Simulation summary

Calculations on the TS2 structure on the Zr–O cleavage pathway of Zr(OH)₃-OZr(OH)₃ (a molecular model of ZrO₂) reacting with H₂SO₄ in water (3 further explicit waters, etchant at 1 mol/L, its parts already together, a path on which the metal first binds the new group; at this point: H transfer) with ωB97M-V/SMD//B3LYP-D4 yield a Wiberg bond index (WBI) for the Zr-O bond to the departing group of 0.28, an intrinsic atomic orbital (IAO) charge on the Zr center of 1.72 e and a leaving O atom charge (IAO) of -0.77 e.
With ωB97M-V/SMD//B3LYP-D4, we obtain for the fourth transition state in the aqueous cleavage of the Zr-O bond of Zr(OH)3-OZr(OH)3 (a cluster model of ZrO2) by H2O2 (keeping its O-O bond) (3 further explicit waters, etchant at 1 mol/L, a path on which the metal first binds the new group; at this point: Zr-O breaks) a Wiberg bond index (WBI) for the Zr-O bond to the departing group of 0.04, an intrinsic atomic orbital (IAO) charge on the Zr center of 1.73 e and a leaving O atom charge (IAO) of -0.85 e.
With ωB97M-V/SMD//B3LYP-D4, we obtain for the first intermediate in the aqueous cleavage of the Zr-O bond of Zr(OH)3-OSi(OH)3 (a cluster model of a silicate of Zr) by H3PO4 (3 further explicit waters, etchant at 1 mol/L, a path on which the metal first binds the new group; at this point: with the bond whole and a new group other than water on the metal) a Wiberg bond index (WBI) for the Zr-O bond to the departing group of 0.87, an intrinsic atomic orbital (IAO) charge on the Zr center of 1.76 e and a leaving O atom charge (IAO) of -0.91 e.
Calculations on the transition state in the aqueous cleavage of the Zr-O bond of Zr(OH)3-OSi(OH)3 (a cluster model of a silicate of Zr) by acid hydrolysis with H3O⁺ (3 further explicit waters, etchant at 1 mol/L, hydrolysis; at this point: Zr-O breaks) with ωB97M-V/SMD//B3LYP-D4 yield a Wiberg bond index (WBI) for the Zr-O bond to the departing group of 0.05, an intrinsic atomic orbital (IAO) charge on the Zr center of 1.85 e and a leaving O atom charge (IAO) of -0.89 e.
With ωB97M-V/SMD//B3LYP-D4, we obtain for the first transition state for cleavage of the Zr–O bond in the ZrO₂ cluster model Zr(OH)₃-OZr(OH)₃ by HF₂⁻ in aqueous solution (3 further explicit waters, etchant at 1 mol/L, a path on which the metal first binds the new group; at this point: Zr-F forms) a Wiberg bond index (WBI) for the Zr-O bond to the departing group of 0.98, an intrinsic atomic orbital (IAO) charge on the Zr center of 1.76 e, a leaving O atom charge (IAO) of -0.83 e and a forming-bond Zr–F Wiberg index of 0.08.
With ωB97M-V/SMD//B3LYP-D4, we obtain for the first intermediate in the aqueous cleavage of the Zr-O bond of Zr(OH)2F-OZr(OH)3 (a cluster model of ZrO2) by H2O2 (keeping its O-O bond) (3 further explicit waters, etchant at 1 mol/L, a path on which the metal first binds the new group; at this point: with the bond whole and a new group other than water on the metal) a Wiberg bond index (WBI) for the Zr-O bond to the departing group of 0.53, an intrinsic atomic orbital (IAO) charge on the Zr center of 1.79 e and a leaving O atom charge (IAO) of -0.83 e.
With ωB97M-V/SMD//B3LYP-D4, we obtain for the transition state in the aqueous cleavage of the Zr-O bond of Zr(OH)3-OZr(OH)3 (a cluster model of ZrO2) by OH⁻ (3 further explicit waters, etchant at 1 mol/L, hydrolysis; at this point: Zr-O breaks) a Wiberg bond index (WBI) for the Zr-O bond to the departing group of 0.07, an intrinsic atomic orbital (IAO) charge on the Zr center of 1.75 e and a leaving O atom charge (IAO) of -0.88 e.
Calculations on the intermediate in the aqueous cleavage of the Zr-O bond of Zr(OH)3-OZr(OH)3 (a cluster model of ZrO2) by Cl⁻ (3 further explicit waters, etchant at 1 mol/L, a path on which the metal first binds the new group; at this point: with the bond whole and a new group other than water on the metal) with ωB97M-V/SMD//B3LYP-D4 yield a Wiberg bond index (WBI) for the Zr-O bond to the departing group of 0.41, an intrinsic atomic orbital (IAO) charge on the Zr center of 1.63 e, a leaving O atom charge (IAO) of -0.84 e and a Wiberg bond index of the newly formed Zr–Cl bond of 0.51.
With ωB97M-V/SMD//B3LYP-D4, we obtain for the 1st TS of Zr-O scission in ZrO₂ wet etching (etchant HCl, water solvent, cluster model ZrF₃-OZr(OH)₃) (3 further explicit waters, etchant at 1 mol/L, its parts already together, a path on which the metal first binds the new group; at this point: Zr-Cl forms) a Wiberg bond index (WBI) for the Zr-O bond to the departing group of 0.62, an intrinsic atomic orbital (IAO) charge on the Zr center of 1.96 e, a leaving O atom charge (IAO) of -0.80 e and a forming-bond Zr–Cl Wiberg index of 0.09.
With ωB97M-V/SMD//B3LYP-D4, we obtain for the third transition state in the aqueous cleavage of the Zr-O bond of Zr(OH)3-OSi(OH)3 (a cluster model of a silicate of Zr) by H3PO4 (3 further explicit waters, etchant at 1 mol/L, a path on which the metal first binds the new group; at this point: Zr-O breaks) a Wiberg bond index (WBI) for the Zr-O bond to the departing group of 0.06, an intrinsic atomic orbital (IAO) charge on the Zr center of 1.78 e and a leaving O atom charge (IAO) of -0.91 e.
With ωB97M-V/SMD//B3LYP-D4, we obtain for INT2 for Zr–O bond cleavage in Zr(OH)₃-OZr(OH)₃ (ZrO₂ cluster model) by aqueous HF₂⁻ (3 further explicit waters, etchant at 1 mol/L, a path on which the metal first binds the new group; at this point: with the bond whole and a new group other than water on the metal) a Wiberg bond index (WBI) for the Zr-O bond to the departing group of 0.76, an intrinsic atomic orbital (IAO) charge on the Zr center of 1.75 e and a leaving O atom charge (IAO) of -0.86 e.
With ωB97M-V/SMD//B3LYP-D4, we obtain for the 1st TS of Zr-O scission in ZrO₂ wet etching (etchant NH₃, water solvent, cluster model Zr(OH)₃-OZr(OH)₃) (3 further explicit waters, etchant at 1 mol/L, a path on which the metal first binds the new group; at this point: Zr-N forms) a Wiberg bond index (WBI) for the Zr-O bond to the departing group of 0.43, an intrinsic atomic orbital (IAO) charge on the Zr center of 1.76 e, a leaving O atom charge (IAO) of -0.83 e and a forming-bond Zr–N Wiberg index of 0.07.
With ωB97M-V/SMD//B3LYP-D4, we obtain for the second intermediate in the aqueous cleavage of the Zr-O bond of ZrF3-OZr(OH)3 (a cluster model of ZrO2) by H2O2 (keeping its O-O bond) (3 further explicit waters, etchant at 1 mol/L, a path on which the metal first binds the new group; at this point: with the bond whole and a new group other than water on the metal) a Wiberg bond index (WBI) for the Zr-O bond to the departing group of 0.48, an intrinsic atomic orbital (IAO) charge on the Zr center of 1.90 e and a leaving O atom charge (IAO) of -0.83 e.